Simulation summary

The reaction O-H* + AlMe3 → O-AlMe2* + CH4 (first ligand exchange) on α-cristobalite SiO2(101) with 2.4 OSiMe3 and 2.4 OH per nm² (1.63 nm² cell) was studied in transition-state theory on rev-vdW-DF2//r²SCAN+rVV10 (remark: r2SCAN+rVV10 missed its lab check on barriers), where its log_10 r for barrier crossing from the gas phase (r in s⁻¹ per unoccupied site, p = 1 Torr, T = 100 °C) equals 3.5, its log_10 r for barrier crossing from the gas phase (r in s⁻¹ per unoccupied site, p = 1 Torr, T = 200 °C) equals 2.4, its log_10 r for barrier crossing from the gas phase (r in s⁻¹ per unoccupied site, p = 1 Torr, T = 300 °C) equals 1.8, its log_10 r for barrier crossing from the gas phase (r in s⁻¹ per unoccupied site, p = 1 Torr, T = 400 °C) equals 1.4, its log10 of the first-order rate constant in s⁻¹ for barrier crossing from the adsorbed state at 100 °C equals 6.5 and its log10 of the first-order rate constant in s⁻¹ for barrier crossing from the adsorbed state at 200 °C equals 7.6.